HSE06 run on AgAlSTe (space group I2_12_12_1) finished: calculated bandgap energy = 1.9 eV